First-principles data

PtSnO₄ (100) (Cmmm, no. 65), 13.1 Å thick / LDA (remark: doubtful: it includes the strain energy of another functional's geometry) / E_surf 1.8 J/m^2
Pt2Au (I4/mmm), (110) surface, 5.9 Å film / EAM (force field) / E_surf 1.1 J/m^2
ordered Hf₀.₅Ti₀.₅Ni (112̄0) (R3̄m, no. 166), 6.2 Å thick / r²SCAN / E_surf 2.1 J/m^2
InAlSe2 (P-1), (010) surface, 15.1 Å film / HSE06 (remark: doubtful: it includes the strain energy of another functional's geometry) / E_surf 0.1 J/m^2
CoIr₅ (101̄0) (P6̄2m, no. 189), 16.1 Å thick / MACE-MPA-0 (machine-learned potential) (remark: not the ground state) / E_surf 2.8 J/m^2
Au4Ag3Sn2 (C2/m), (001) surface, 17.1 Å film / MACE-MPA-0 (machine-learned potential) / E_surf 0.7 J/m^2
AlNiRhY₂ (100) (Imm2, no. 44), 6.2 Å thick / r²SCAN / E_surf 1.5 J/m^2
Bi₂AsTe (101̄0) (R3̄m, no. 166), 6.5 Å thick / PBEsol / E_surf 0.5 J/m^2